conversion of surface-bound NH3 to surface-bound NH2 and one H adatom on Ir(211) with acac preadsorbed at an areal density of 1.6 nm⁻², 1.82 nm² cell, acac: acetylacetonate by RPBE//rev-vdW-DF2 (remark: the layer has a lower arrangement that the search missed; counts from the reactant's rearranged layer; the search may have missed a lower arrangement of the layer; any barrier to entering the layer is left out) → apparent activation energy relative to the gas-phase reactant 0.30 eV
(CH3)2NNH2* → CH3N(CH2)NH2* + H* step on the (111) facet of Rh precovered with 1.3 hfac per nm², 1.57 nm² cell, hfac: hexafluoroacetylacetonate by rev-vdW-DF2 (remark: this method missed its lab check on clean surfaces' barriers; any barrier to entering the layer is left out) → apparent activation energy relative to the gas-phase reactant -1.52 eV
surface reaction Ru(acac)3(ads) → Ru(acac)2(ads) + acac(ads) on Ru(0001) at an initial Si coverage of 12.6 nm⁻², 1.59 nm² cell, acac: acetylacetonate by rev-vdW-DF2 (remark: this method missed its lab check on clean surfaces' barriers; the layer has a lower arrangement that the search missed; the search may have missed a lower arrangement of the layer; the path may rise further; only an estimate, as no saddle converged) → apparent activation energy relative to the gas-phase reactant -0.28 eV
the reaction MoO2Br2* → MoO2Br* + Br* on Mo(110) precovered with 14.3 Al per nm², 1.12 nm² cell by r²SCAN+rVV10//rev-vdW-DF2 (remark: the same calculation in rev-vdW-DF2 missed its lab check on clean surfaces' barriers) → apparent activation energy relative to the gas-phase reactant -4.22 eV, change in transition-state energy from the clean surface, with both energies relative to the gas 1.52 eV